According to PBE, an Ag dopant on a Mg site (AgMg) in Mg₂Al₅ (space group I4/mmm) (1 out of 10) (remark: doubtful: it includes the strain energy of another functional's geometry) has an energy of substitution of -0.2 eV.
At the PBE+D3(BJ) level, I substituting for Te (next to 3 Mo) in WMoSe3Te (space group P3m1) (1 in 6) shows an energy of substitution of 0.8 eV.
At the PET-OMAD-S (machine-learned potential) level, Na substituting for Ag (3-fold site) in Ag5Pb2O6 (space group P-31m) (1 in 10) shows an energy of substitution of -2.3 eV.
According to PBE, Zr substituting for Ti (site 1 of 2) in Ti3TaSi8 (space group Cm) (1 in 6) (remark: doubtful: it includes the strain energy of another functional's geometry) has an energy of substitution of -0.2 eV.
According to MACE-MPA-0 (machine-learned potential), Ag substituting for Cd (site 3 of 4) in MgCd4ZnS6 (space group P3m1) (1 in 16) has an energy of substitution of 1.4 eV.
At the TPSS level, Ag substituting for Fe in bcc Fe (space group Im-3m) (1 in 32) (remark: doubtful: it includes the strain energy of another functional's geometry) shows an energy of substitution of 1.6 eV.
At the r2SCAN level, Si substituting for P in CaCuP (space group P63/mmc) (1 in 8) shows an energy of substitution of 1.6 eV.
According to PBE+D3(BJ), a Si dopant on a Ga site (SiGa) (next to 1 In and 3 Se) in ordered In₀.₅Ga₀.₅S₀.₂₅Se₀.₇₅ (space group P3m1) (at a (0001) biaxial strain of +1% (ordered structure's axes), site fraction 1/8) (remark: doubtful) has an energy of substitution of 1.5 eV.
At the PBE level, a Cd dopant on a Ga site (CdGa) in ordered CuGa₀.₅Al₀.₅O₂ (space group P3̄m1) (1 out of 4) (remark: doubtful: it includes the strain energy of another functional's geometry) shows an energy of substitution of 3.6 eV.
According to r2SCAN, an In dopant on a Cd site (InCd) in Y₂CdS₄ (space group I4₁/amd) (1 out of 4) has an energy of substitution of 0.7 eV.
At the PET-OMat-S (machine-learned potential) level, a Ba dopant on a Sr site (BaSr) in ordered Sr₀.₅Ca₀.₅TiO₃ (space group I4̄2m) (1 out of 4) shows an energy of substitution of 0.7 eV.
At the SevenNet-0 (machine-learned potential) level, a Bi dopant on a Si site (BiSi) in Hg₆Si₂O₇ (space group C2/m) (1 out of 4) shows an energy of substitution of 6.4 eV.